Within DFT (r2SCAN), the (11-20) facet of rhombohedral Al2GdLaO6 (R32) is found to have a specific surface energy of 1.54 J m-2.
Within r2SCAN+rVV10, the (310) facet of monoclinic InZnCsAs2 (C2/m) is found to have a specific surface energy of 0.44 J m-2.
The (11-24) facet of NiAs-type manganese(II) selenide was studied in DFT (r2SCAN), where its specific surface energy equals 0.56 J m-2.
The (100) facet of tetragonal Al5ZnNb2 (P4/mmm) was studied in DFT (r2SCAN), where its specific surface energy equals 2.12 J m-2.
The (210) facet of monoclinic Zn2Ba2ClF7 (P21/m) was studied in DFT (r2SCAN), where its specific surface energy equals 0.49 J m-2.
The (110) facet of L12 Ga3Sc was studied in DFT (r2SCAN), where its specific surface energy equals 1.07 J m-2.
Within DFT (r2SCAN), the (100) facet of rock-salt magnesium selenide is found to have a specific surface energy of 0.40 J m-2.
The (102) surface of WRuB4 (Pmma) was studied in DFT (r2SCAN), where its specific surface energy equals 3.32 J m-2.
Within DFT (PBEsol), the (100) facet of cubic GaMg3N (Pm-3m) is found to have a specific surface energy of 0.86 J m-2.
Within DFT (r2SCAN), the (031) surface of Pd5Al3 (Pbam) is found to have a specific surface energy of 1.64 J m-2.
Within r2SCAN+rVV10, the (01-14) surface of NaLa2BiSe2 (P-3m1) is found to have a specific surface energy of 0.53 J m-2.
Within DFT (r2SCAN), the (111) facet of orthorhombic Pt7Mn5 (Pmmm) is found to have a specific surface energy of 1.90 J m-2.
Within DFT (r2SCAN), the (10-12) facet of hexagonal MoVN2 (P-6m2) is found to have a specific surface energy of 2.41 J m-2.
The (10-10) facet of rhombohedral Rh2H3 (R-3c) was studied in DFT (r2SCAN), where its specific surface energy equals 0.95 J m-2.
The (100) surface of PtBe2Al (Fm-3m) was studied in DFT (r2SCAN), where its specific surface energy equals 1.09 J m-2.
The (11-20) surface of RbZn2InO4 (R-3m) was studied in DFT (r2SCAN), where its specific surface energy equals 0.83 J m-2.
Within DFT (r2SCAN), the (110) facet of cubic Zn2Ge3O8 (P4332) is found to have a specific surface energy of 1.24 J m-2.
Within DFT (r2SCAN), the (101) facet of tetragonal BeAg2SiTe4 (I-42m) (remark: perhaps lowered by a distortion) is found to have a specific surface energy of 0.25 J m-2.
The (001) facet of tetragonal W2Nb (I4/mmm) was studied in DFT (r2SCAN), where its specific surface energy equals 3.73 J m-2.
Within DFT (r2SCAN), the (001) surface of Fe2NiBe2Ga (P4/mmm) is found to have a specific surface energy of 1.82 J m-2.
Within DFT (r2SCAN), the (110) facet of cubic Sn12Pt4Ca (Im-3) is found to have a specific surface energy of 0.83 J m-2.
The (10-12) facet of trigonal zinc tin nitride (P3m1) was studied in DFT (r2SCAN), where its specific surface energy equals 1.46 J m-2.
The (10-1) facet of orthorhombic molybdic oxide (Pbcn) was studied in DFT (r2SCAN) (remark: perhaps lowered by a distortion), where its specific surface energy equals 0.50 J m-2.
The (010) facet of monoclinic Ta2ZnCuCaN5 (Cc) was studied in DFT (r2SCAN), where its specific surface energy equals 1.24 J m-2.
Within DFT (r2SCAN), the (11-20) facet of rhombohedral VGa3O7 (R3m) is found to have a specific surface energy of 1.56 J m-2.
Within DFT (r2SCAN), the (010) facet of monoclinic TiAlYSrO6 (Pc) (remark: perhaps lowered by a distortion) is found to have a specific surface energy of 1.34 J m-2.
The (211) facet of tetragonal AlScY2N (P4/mmm) was studied in DFT (r2SCAN), where its specific surface energy equals 1.52 J m-2.
The (100) facet of tetragonal Ru2ZrHfTe2 (P-4m2) was studied in DFT (r2SCAN), where its specific surface energy equals 1.42 J m-2.
Within DFT (r2SCAN), the (001) surface of Mg6Pd3Sn (P4/mmm) is found to have a specific surface energy of 0.49 J m-2.
Within DFT (r2SCAN), the (01-12) facet of rhombohedral OsRe2W3Ti2 (R-3m) is found to have a specific surface energy of 3.72 J m-2.
The (310) facet of cubic AlY3B (Pm-3m) was studied in DFT (r2SCAN), where its specific surface energy equals 1.18 J m-2.
Within DFT (PBEsol), the (111) facet of cubic thallium monosulfide (Fm-3m) is found to have a specific surface energy of 0.24 J m-2.